Calculated properties

gas-phase reaction Sr(hfac)2 + H2O → Sr(OH)(hfac) + Hhfac, hfac: hexafluoroacetylacetonato | ωB97M(2)//PBE0-D3(BJ) (remark: not checked against measurements) | ΔH(298 K) of reaction: 150.8 kJ mol⁻¹
gas-phase reaction SiH₂Cl₂ + HCOOH → SiHCl₂OCHO + H₂ | PBE0-D3(BJ)//ωB97X-D3(BJ) | molar reaction enthalpy ΔrH at T = 298 K: -70.7 kJ mol⁻¹
the gas-phase reaction Ta(NtBu)(NMe2)3 + SiH4 → Ta(NtBu)H(NMe2)2 + SiH3(NMe2) | CCSD(T)//PBE0-D3(BJ) (remark: not checked against measurements) | ΔH(298 K) of reaction: 52.2 kJ mol⁻¹
gas-phase oxygen transfer CoCp(CO) + N2O → CoOCp(CO) + N2 | PBE0-D3(BJ)//ωB97X-D3(BJ) (remark: the same calculation in ωB97M-V missed its lab check on transition metals' reaction enthalpies; a species has a lower, rearranged form) | molar reaction enthalpy ΔrH at T = 298 K: -91.3 kJ mol⁻¹
gas-phase reaction between WCl₅ and atomic H yielding WCl₄ and HCl by abstraction | CCSD(T)//ωB97X-D3(BJ) (remark: the same calculation in ωB97M-V missed its lab check on transition metals' reaction enthalpies; strong spin-orbit coupling is left out) | molar reaction enthalpy ΔrH at T = 298 K: -172.0 kJ mol⁻¹
the gas-phase reaction AlBr2I → AlBrI + Br | ωB97M-V//PBE0-D3(BJ) (remark: not checked against measurements) | enthalpy change for the reaction at 298 K: 399.0 kJ mol⁻¹
gas-phase reaction SiBrI3 → SiBrI + I2 | CCSD(T)//PBE0-D3(BJ) (remark: not checked against measurements) | enthalpy change for the reaction at 298 K: 278.9 kJ mol⁻¹
gas-phase reaction SiH3OC(CF3)(CHC(CF3)(O)) → Hhfac + SiH2, Hhfac: hexafluoroacetylacetone (enol) | rev-vdW-DF2//PBE0-D3(BJ) (remark: not checked against measurements) | enthalpy change for the reaction at 298 K: 261.9 kJ mol⁻¹